| compound | symmetry | theory | result |
|---|---|---|---|
| In3AsTe6 | P-1 | r²SCAN+rVV10 | r2SCAN BTE mean free path Λ<sub>50</sub> at 50% thermal conductivity accumulation at room temperature 19.2 nm; directionally averaged lattice thermal conductivity κ<sub>l</sub> at room temperature for a monoisotopic composition (Peierls–Boltzmann equation, r2SCAN) 0.76 W/(m·K); r2SCAN BTE 4ph share of heat-carrying phonon scattering at room temperature 7.4 %; r2SCAN Boltzmann-transport lattice thermal conductivity κ<sub>l</sub> along the best-conducting direction at room temperature 1.19 W/(m·K) |
| YIr2O6 | P-31m | r²SCAN | r2SCAN BTE mean free path Λ<sub>50</sub> at 50% thermal conductivity accumulation at room temperature 33.0 nm; r2SCAN BTE 4ph share of heat-carrying phonon scattering at room temperature 3.3 %; lattice thermal conductivity enhancement on isotopic purification at room temperature (r2SCAN) 0.24 % |
| trigonal Ge<sub>2</sub>Te<sub>3</sub> | P-31m | r²SCAN+rVV10 | r2SCAN BTE mean free path Λ<sub>50</sub> at 50% thermal conductivity accumulation at room temperature 31.0 nm; r2SCAN BTE 4ph share of heat-carrying phonon scattering at room temperature 5.8 % |
| monoclinic Na<sub>3</sub>FeO<sub>3</sub> | P2<sub>1</sub>/c | r²SCAN | r2SCAN BTE mean free path Λ<sub>50</sub> at 50% thermal conductivity accumulation at room temperature 17.6 nm; r2SCAN BTE 4ph share of heat-carrying phonon scattering at room temperature 10.1 % |
| La2CF | R-3m | r²SCAN | r2SCAN BTE mean free path Λ<sub>50</sub> at 50% thermal conductivity accumulation at room temperature 15.6 nm; r2SCAN BTE 4ph share of heat-carrying phonon scattering at room temperature 13.0 % |
| BaMgCoN2 | C2/m | r²SCAN | r2SCAN BTE mean free path Λ<sub>50</sub> at 50% thermal conductivity accumulation at room temperature 38.8 nm; r2SCAN BTE 4ph share of heat-carrying phonon scattering at room temperature 5.5 % |
| trigonal Mg<sub>2</sub>Ga<sub>2</sub>TeS<sub>4</sub> | P-3m1 | r²SCAN+rVV10 | r2SCAN BTE mean free path Λ<sub>50</sub> at 50% thermal conductivity accumulation at room temperature 29.5 nm; r2SCAN BTE 4ph share of heat-carrying phonon scattering at room temperature 6.1 % |
| orthorhombic Mn<sub>2</sub>FeO<sub>5</sub> | Cmcm | r²SCAN+rVV10 | r2SCAN BTE mean free path Λ<sub>50</sub> at 50% thermal conductivity accumulation at room temperature 18.7 nm; r2SCAN BTE 4ph share of heat-carrying phonon scattering at room temperature 5.2 % |
| Y5CuTe4 | I4/m | r²SCAN+rVV10 | r2SCAN BTE mean free path Λ<sub>50</sub> at 50% thermal conductivity accumulation at room temperature 28.1 nm; r2SCAN BTE 4ph share of heat-carrying phonon scattering at room temperature 13.0 % |
| CrTaO4 | I41md | r²SCAN | r2SCAN BTE mean free path Λ<sub>50</sub> at 50% thermal conductivity accumulation at room temperature 80.8 nm; r2SCAN BTE 4ph share of heat-carrying phonon scattering at room temperature 4.9 % |
| tetragonal AgCuHgGeSe<sub>4</sub> | I-4 | r²SCAN+rVV10 | r2SCAN BTE mean free path Λ<sub>50</sub> at 50% thermal conductivity accumulation at room temperature 6.7 nm; r2SCAN BTE 4ph share of heat-carrying phonon scattering at room temperature 34.0 % |
| trigonal YCrTeO<sub>6</sub> | P-31c | r²SCAN | r2SCAN BTE mean free path Λ<sub>50</sub> at 50% thermal conductivity accumulation at room temperature 51.2 nm; r2SCAN BTE 4ph share of heat-carrying phonon scattering at room temperature 2.7 % |